{"compound": "a-SiO₂ with a surface OH coverage of 4.1 per nm²", "system": "reaction O-H* + MoCl5 → O-MoCl4* + HCl at a full inhibitor layer of CF3COOH (bound by CF3COOH + OH* → C2O2F3* + H2O; 3.4 per nm²), less one molecule per cell,, 1.45 nm² cell", "method": "r2SCAN+rVV10", "remark": "one patch of a glass that a learned potential made; the slab has a lower form", "reacting H-Cl distance at the transition state [Å]": 1.43, "reacting Mo-O distance at the transition state [Å]": 2.02, "reacting O-H distance at the transition state [Å]": 1.35, "reacting Mo-Cl distance at the transition state [Å]": 2.63}
{"compound": "a-Al₂O₃ with a surface OH coverage of 7.2 per nm²", "system": "reaction O-H* + MoO2Cl2 → O-MoO2Cl* + HCl at a full inhibitor layer of ethanethiol (bound by EtSH + OH* → C2H5S* + H2O; 4.5 per nm²), less one molecule per cell,, 1.11 nm² cell", "method": "r2SCAN+rVV10", "remark": "one patch of a glass that a learned potential made; the slab has a lower form", "reacting H-Cl distance at the transition state [Å]": 1.52, "reacting Mo-O distance at the transition state [Å]": 1.93, "reacting O-H distance at the transition state [Å]": 1.23, "reacting Mo-Cl distance at the transition state [Å]": 3.08}